Q: What does r²SCAN with HSE06 band edges give for nickel in an interstitial position (Niᵢ) in diamond cubic Si (under the most favourable growth conditions for the dopant, Δμ_Ni = -1.05 eV relative to the elemental phase) (remark: a lower state may be missing)?
A: The defect formation energy at the valence band maximum (q = 0) is 1.81 eV and the defect formation enthalpy with the Fermi energy at midgap is 1.81 eV.

Q: What does PBEsol give for Cl substituting for Al at the Σ3 (112)[1-10] symmetric tilt grain boundary in L12 Al3Sc (one solute atom per 1.64 nm²) (remark: not checked against measurements; the cut leaves faces that lie above the crystal's plain ones)?
A: The Rice-Wang change in work of separation per solute atom, solute left in its as-cleaved position (negative if embrittling) is -2.03 eV.